crystal & symmetry & system & theory & E$_{opt}$ (lowest bright exciton, band gap from HSE06) [eV] \\
\hline
RbLuS$_2$ & #166 & gap: HSE06 & the Bethe-Salpeter equation (on r2SCAN's bands, from HSE06's gap) & 3.63 \\